{"formula": "hexagonal CSi", "sg": "P63mc", "case": "C-site N at the Si core of the vacancy-type Frank partial dislocation, polytype 4H, Burgers vector b = 1/4[0001], line sense ⟨11-20⟩, fault lying in (0001), best core structure located, defects 12.3 Å apart along the core", "xc": "DFT-r2SCAN", "distance between N and its closest neighboring atom at the core, charge +1 [Å]": 1.82, "Löwdin charge on N at the dislocation core in charge state +1 [e]": -0.87, "lowest-energy site to core center distance (q = +1) [Å]": 3.9, "excess Voronoi volume of its most stable site in the clean dislocation core, for charge state +1 [%]": -6.8}